When the (110) surface of Bi11F24O6Tl (P1, #1) is calculated with r2SCAN+rVV10, the surface energy is 0.50 J/m2.